First-principles data

With r2SCAN+D3(BJ), we obtain for monoclinic C<sub>12</sub>H<sub>16</sub>CdN<sub>2</sub>S<sub>8</sub> in #12 (-0.8% biaxial strain in the (010) plane) (remark: doubtful) an electron effective mass of 1.65 m_e.
Calculations on tetragonal TaYN<sub>2</sub>O in #99 (at 2.5 GPa) with DFT-PBEsol yield an electron effective mass of 0.21 m_e.
Calculations on monoclinic Re<sub>2</sub>HfS<sub>3</sub>Se<sub>2</sub>Te in #8 (-2.4% biaxial strain in the (001) plane) with LAK yield an electron effective mass of 1.43 m_e.
Calculations on monoclinic C<sub>6</sub>H<sub>6</sub>O<sub>4</sub> in #4 (at 4 GPa) with rVV10 yield an electron effective mass of 1.87 m_e.
With HSEsol, we obtain for InB6Sb7 in R3 an electron effective mass of 0.30 m_e.
With DFT-HSE06, we obtain for rhombohedral InK<sub>2</sub>SbI<sub>6</sub> in #146 an electron effective mass of 0.30 m_e.
With r2SCAN+D3(BJ)+SOC, we obtain for pyrite PtN<sub>2</sub> (-1.6% biaxial strain in the (001) plane) (remark: doubtful) an electron effective mass of 0.51 m_e.
With MS2, we obtain for monoclinic AlPSe in #11 an electron effective mass of 0.36 m_e.
With DFT-r2SCAN, we obtain for cubic K<sub>3</sub>TeF in #221 an electron effective mass of 0.29 m_e.
Calculations on trigonal Al<sub>3</sub>B<sub>3</sub>P<sub>4</sub>As<sub>2</sub> in #156 with MS2 yield an electron effective mass of 0.39 m_e.
With DFT-PBEsol, we obtain for monoclinic Sc<sub>2</sub>AgCuS<sub>3</sub>Te in #8 (remark: doubtful) an electron effective mass of 0.87 m_e.
Calculations on trigonal CrCdTlBr<sub>6</sub> in #149 with DFT-PBEsol yield an electron effective mass of 0.99 m_e.
Calculations on cubic VCsCl<sub>6</sub> in #216 with HISS yield an electron effective mass of 3.18 m_e.
Calculations on Ba3SrGe2O6 in P-3m1 (-1% biaxial strain in the (10-10) plane) with DFT-r2SCAN (remark: doubtful) yield an electron effective mass of 0.76 m_e.
Calculations on monoclinic C<sub>7</sub>H<sub>5</sub>IO<sub>2</sub> in #4 (at 3 GPa) with DFT (LDA) (remark: doubtful) yield an electron effective mass of 2.05 m_e.
Calculations on monoclinic C<sub>7</sub>H<sub>4</sub>F<sub>2</sub>Se in #11 with HSE06+D3(BJ) (remark: doubtful) yield an electron effective mass of 1.70 m_e.